Simulation summary

* PuAlSiH in P-6m2, no. 187: r2SCAN meta-GGA Si 3p electron count per atom (filled states) 2.9, centroid of the occupied Si 3p PDOS (E_F = 0) -3.22 eV, H 1s electron count per atom (filled states) 1.0, centroid of the occupied H 1s PDOS (E_F = 0) -5.91 eV
* Y2Pd6B in R-3m, no. 166: r2SCAN meta-GGA Y 4d electron count per atom (filled states) 1.9, centroid of the occupied Y 4d PDOS (E_F = 0) -3.61 eV, Pd 4d electron count per atom (filled states) 9.3, centroid of the occupied Pd 4d PDOS (E_F = 0) -3.78 eV, B 2p electron count per atom (filled states) 2.5, centroid of the occupied B 2p PDOS (E_F = 0) -4.74 eV
* Mg3Pd2PtIn3 in P-62m, no. 189: r2SCAN meta-GGA In 5p electron count per atom (filled states) 2.6, centroid of the occupied In 5p PDOS (E_F = 0) -3.13 eV
* BaHo4Si5O17 in P21/m: r2SCAN meta-GGA O 2p electron count per atom (filled states) 5.1, normalized first moment of the occupied O 2p projected density of states about the VBM -2.24 eV
* Fe2TaS3 in P21/m, no. 11: r2SCAN+rVV10 Fe 3d electron count per atom (filled states) 6.7, centroid of the occupied Fe 3d PDOS (E_F = 0) -2.97 eV, Ta 5d electron count per atom (filled states) 4.0, S 3p electron count per atom (filled states) 4.6, centroid of the occupied S 3p PDOS (E_F = 0) -4.58 eV
* Y2Au4ZnIn in P4/mmm, no. 123: r2SCAN meta-GGA Y 4d electron count per atom (filled states) 2.4, centroid of the occupied Y 4d PDOS (E_F = 0) -2.99 eV, Au 5d electron count per atom (filled states) 9.6, centroid of the occupied Au 5d PDOS (E_F = 0) -4.85 eV, Zn 3d electron count per atom (filled states) 10, centroid of the occupied Zn 3d PDOS (E_F = 0) -7.41 eV
* Ni3Au2Ga2 in R-3m, no. 166: r2SCAN meta-GGA Ga 4p electron count per atom (filled states) 2.5, centroid of the occupied Ga 4p PDOS (E_F = 0) -4.15 eV
* PbPuF6 in R-3m, no. 166: r2SCAN+U Pu 5f electron count per atom (filled states) 4.6, normalized first moment of the occupied Pu 5f projected density of states about the VBM -1.57 eV, F 2p electron count per atom (filled states) 5.5, normalized first moment of the occupied F 2p projected density of states about the VBM -3.45 eV
* LaGd2Mg3Pd2Au in Amm2, no. 38: r2SCAN meta-GGA La 5d electron count per atom (filled states) 2.5, centroid of the occupied La 5d PDOS (E_F = 0) -1.97 eV, La 4f electron count per atom (filled states) 0.2, centroid of the occupied La 4f PDOS (E_F = 0) -1.73 eV, Gd 5d electron count per atom (filled states) 2.3, centroid of the occupied Gd 5d PDOS (E_F = 0) -1.91 eV
* CsZn2ScBr8 in R-3, no. 148: r2SCAN+rVV10 Cs 5p electron count per atom (filled states) 6.0, normalized first moment of the occupied Cs 5p projected density of states about the VBM -6.72 eV, Zn 3d electron count per atom (filled states) 10, normalized first moment of the occupied Zn 3d projected density of states about the VBM -5.88 eV, Sc 3d electron count per atom (filled states) 1.5, Br 4p electron count per atom (filled states) 5.5
* NaPb2LaS4 in I4/mmm, no. 139: r2SCAN+rVV10 Pb 6s electron count per atom (filled states) 1.9, normalized first moment of the occupied Pb 6s projected density of states about the VBM -7.12 eV, Pb 6p electron count per atom (filled states) 1.5, La 5d electron count per atom (filled states) 1.7, La 4f electron count per atom (filled states) 0.2, normalized first moment of the occupied La 4f projected density of states about the VBM -2.00 eV
* La2Rh3CuAs4 in P-4m2, no. 115: r2SCAN meta-GGA Cu 3d electron count per atom (filled states) 9.7, centroid of the occupied Cu 3d PDOS (E_F = 0) -3.22 eV, As 4s electron count per atom (filled states) 1.5, centroid of the occupied As 4s PDOS (E_F = 0) -11.75 eV, As 4p electron count per atom (filled states) 3.5, centroid of the occupied As 4p PDOS (E_F = 0) -4.03 eV
* C32H20Br4N6NiS4 in P-1: r2SCAN+rVV10 H 1s electron count per atom (filled states) 0.6, normalized first moment of the occupied H 1s projected density of states about the VBM -7.61 eV, S 3p electron count per atom (filled states) 4.2, normalized first moment of the occupied S 3p projected density of states about the VBM -3.53 eV, Br 4p electron count per atom (filled states) 5.0, normalized first moment of the occupied Br 4p projected density of states about the VBM -3.91 eV
* Sr2AgAl4Ge3 in P-4m2, no. 115: r2SCAN meta-GGA Ge 4p electron count per atom (filled states) 3.2, centroid of the occupied Ge 4p PDOS (E_F = 0) -3.80 eV
* Rb2ReI4Br2 in C2/m, no. 12: r2SCAN+rVV10 Rb 4p electron count per atom (filled states) 6.0, normalized first moment of the occupied Rb 4p projected density of states about the VBM -10.18 eV, Re 5d electron count per atom (filled states) 5.4, normalized first moment of the occupied Re 5d projected density of states about the VBM -2.72 eV, I 5p electron count per atom (filled states) 5.4, normalized first moment of the occupied I 5p projected density of states about the VBM -1.73 eV
* FeGeSbO6 in P42nm: r2SCAN+U Fe 3d electron count per atom (filled states) 5.6, normalized first moment of the occupied Fe 3d projected density of states about the VBM -5.77 eV, Ge 4s electron count per atom (filled states) 0.6, normalized first moment of the occupied Ge 4s projected density of states about the VBM -8.19 eV, Ge 4p electron count per atom (filled states) 0.9, normalized first moment of the occupied Ge 4p projected density of states about the VBM -5.09 eV